ZrSeS (space group P-4m2), +1% uniaxial strain along [100], other dimensions held
functional: hybrid DFT (HSE06)
calculated direct band gap: 0.761 eV

CrAu2Ni (space group I-4m2), -1.2% uniaxial strain along [110]
functional: MACE-MPA-0 (machine-learned potential)
elastic strain energy: 1.170 meV atom⁻¹
applied uniaxial stress (σ > 0 for tension): -2.070 GPa

BaSrScNbO6 (space group R3)
functional: DFT (PBEsol)
heat of formation: -3.3 eV atom⁻¹

Lu4Sb3Se (space group Pmm2)
functional: AM05
electronic DOS in a window of about ±0.2 eV centered on the Fermi energy: 0.324 states/eV per atom

Hf2ZnNi3Al2 (space group P3m1)
functional: MACE-MPA-0 (machine-learned potential)
lowest zone-centre optic mode frequency (negative when imaginary): 87.11 cm-1

IrAl8 (space group I4/mmm), -2.25% biaxial strain in the (110) plane
functional: TASK
electronic DOS in a window of about ±0.2 eV centered on the Fermi energy: 0.366 states/eV per atom

LaRu2Zn2C (space group P4/mmm)
functional: DFT (PBEsol)
heat of formation: -0.3 eV atom⁻¹

Na2SiMoN4 (space group I-4)
functional: r2SCAN+D3(BJ)-ATM
calculated direct band gap: 2.914 eV

LuSnO (space group P4/nmm)
functional: MACE-MPA-0 (machine-learned potential)
elastic stiffness coefficient c44: 13.61 GPa
isotropic Poisson ratio (VRH): 0.339
isotropic aggregate V_P: 3.514 km/s
shear sound speed (polycrystalline): 1.734 km/s
elastic Debye temperature θ_D: 216.5 K

Ta5Sb (space group P2/m)
functional: DFT (PBEsol)
cell volume per atom: 18 Å3/atom

CoPt3Al2 (space group P4mm), on the lattice of CoNi3Al2
functional: DFT (r2SCAN)
electronic DOS in a window of about ±0.2 eV centered on the Fermi energy: 0.433 states/eV per atom

PtZn7 (space group Fm-3m)
functional: SevenNet-l3i5 (machine-learned potential)
cell volume per atom: 15 Å3/atom